DFT results

Task: estimate the r²SCAN+rVV10 result for a (110)-oriented surface of CH3CoNa3O7P2 (space group P21/m) (top layer HO (out of NaHO2), then Co and, on the other side, top layer H, then NaO (out of NaHO2) and O).
Answer: average surface energy 0.50 J/m^2, surface LUMO depth below the bulk conduction band minimum 0.21 eV and half the trace of the mean surface stress tensor (tensile positive) 0.5 N/m

Q: What does r2SCAN meta-GGA give for a (100)-oriented surface of PdIrLa2As2O2 (space group P-4m2) (top layer LaIrAsO, then LaPdAsO and, on the other side, top layer LaPdAsO, then LaIrAsO)?
A: The average surface energy is 0.83 J/m^2 and the half the trace of the mean surface stress tensor (tensile positive) is 0.9 N/m.

Task: estimate the r2SCAN meta-GGA result for a (111)-oriented surface of Al10Ru2Gd (space group Cmcm) (top layer 2 Al, then 2 Al and GdAl and, on the other side, top layer 2 Al, then Al).
Answer: average surface energy 1.73 J/m^2 and half the trace of the mean surface stress tensor (tensile positive) 1.3 N/m

Q: What does r2SCAN meta-GGA give for the (0001) surface of Hf4TaC5 (space group R-3m) (ending in half a plane of Hf over C, Hf, C, Hf, C and Hf and, on the other side, ending in half a plane of Hf over C and Ta)?
A: The average surface energy is 4.23 J/m^2 and the half the trace of the mean surface stress tensor (tensile positive) is 0.4 N/m.

Task: estimate the r²SCAN+rVV10 result for a (101)-oriented surface of Ba8Sb4H2O (space group I4/mmm) (top layer BaO, then Ba and, on the other side, top layer Ba, then Sb, Ba and H).
Answer: average surface energy 0.63 J/m^2 and half the trace of the mean surface stress tensor (tensile positive) 0.2 N/m